DFT results

ZrHfCN [I-4m2] was studied in PBEsol, where its room-temperature resistivity equals 11.9 μΩ-cm.
Ni2In-type Mg₂Sn was studied in TM, where its formation energy per atom equals -0.09 eV atom⁻¹. As measured, Mg2Sn (Fm-3m) has a formation enthalpy of -76.57 kJ/mol.
Ta₅NbC₄ [P4/m] was studied in r²SCAN+SOC, where its formation energy per atom equals -0.24 eV atom⁻¹.
Within PBEsol, Ag₃AuInSn [P3m1] is found to have a formation energy per atom of 0.00 eV atom⁻¹.
Within rVV10, In₂Bi₂Se₅ [P3̄m1] is found to have a formation energy per atom of -0.41 eV atom⁻¹.
Within PBEsol+D3(BJ), CsKRb2Te2 [P-3m1] is found to have a volume of 37.9 A^3/atom.
Within HSE06, LaZn3 [Pmmn] (on the lattice of LaAl3) is found to have a computed electronic band gap of 0.00 eV.
LaCo₄Al₃ [R3̄m] was studied in HSE06, where its bulk modulus K equals 122 GPa.
CaGeTe₂ [P4/mmm] was studied in WC, where its hole conductivity effective mass (directional harmonic mean) equals 0.130 m₀.
Within PBEsol, Rh₃Co₂ [I4/mmm] is found to have a unit cell dimension a of 2.625 angstrom, a c-axis lattice parameter of 17.91 angstrom, a D_calc of 11.47 g/cm3, an average nearest-neighbor distance of 2.548 angstrom and an average distance between Rh and its 12 nearest neighbours of 2.607 angstrom.
Ga2AlP2As [I-4m2] was studied in PBEsol, where its static εr equals 12.7.
La₂AuAg₃ [Pmm2] (at 3 GPa) was studied in r²SCAN (remark: without LO-TO splitting), where its highest Γ-point phonon frequency equals 168 cm^-1.
MgHg₄STe₄ [I4̄m2] was studied in MACE-MPA-0 (machine-learned potential), where its G_VRH equals 14.04 GPa, its Young's modulus (Voigt–Reuss–Hill average) equals 37.43 GPa, its elastic stiffness coefficient c11 equals 63.10 GPa, its elastic stiffness coefficient c12 equals 18.55 GPa, its elastic stiffness coefficient c13 equals 31.25 GPa and its elastic stiffness coefficient c33 equals 46.95 GPa.
Within LDA, MnCd3Se4 [P-42m] is found to have a net spin moment of 0.00 μ_B/atom.
Within MVS, Ni₂CuSi [I4/mmm] is found to have a density of states within about 0.2 eV of the Fermi energy of 0.521 states/eV per atom and an average band velocity magnitude at EF of 5.244 10⁵ m/s.
BaCa₄Cd [P4/mmm] ((001) biaxial strain, ε = -1.5%) was studied in HSE06, where its density of states within about 0.2 eV of the Fermi energy equals 0.993 states/eV per atom and its average in-plane stress (tensile positive) equals -0.208 GPa.
Within PBEsol, Hf2Pt2TlSb [I-42d] is found to have a formation energy per atom of -0.79 eV atom⁻¹.
Tl₂ZrBr₅I [I4mm] was studied in HSE06, where its volume equals 38.0 A^3/atom.
Within WC, Hf₂Ge [I4/mcm] (under uniaxial strain of +4.5% in the [100] direction, other dimensions fixed) (remark: doubtful) is found to have a density of states within about 0.2 eV of the Fermi energy of 0.376 states/eV per atom.
Within r²SCAN, Ba2CrSbO6 [Fm-3m] is found to have a lowest zone-centre optic mode frequency (negative when imaginary) of 133.2 cm^-1.
Within HSE06, rutile GeO₂ [P4₂/mnm] (shear strain of +4.5% between the [001] and [110] directions) is found to have an average nearest-neighbor distance of 1.857 angstrom, a shortest center-to-vertex distance in the O coordination polyhedron of 1.841 angstrom and a maximum first-shell bond length around oxygen of 1.910 angstrom.
Within BLYP+D3(BJ), Mg₂SeTe [P3m1] ((0001) biaxial strain, ε = -1%) is found to have a volume of 28.4 A^3/atom.
Within PBEsol, InGa2Sb3 [C2221] is found to have a G_VRH of 26.51 GPa, a Young's modulus (Voigt–Reuss–Hill average) of 67.17 GPa, an isotropic Poisson ratio (VRH) of 0.267, an empirically estimated Vickers hardness of 4.003 GPa, an aggregate compressional wave velocity VP of 3.849 km/s and a transverse wave speed cT in a polycrystalline solid of 2.171 km/s.
YScAl4 [F-43m] was studied in SOGGA, where its volume equals 18.8 A^3/atom.